Ni2ZnLu2 (Immm, no. 71) (-1.5% strain applied along the [100] axis) was studied in r2SCAN meta-GGA, where its longest distance from Lu to its first shell of neighbours equals 3.422 Å and its mean transverse strain equals 0.571 %.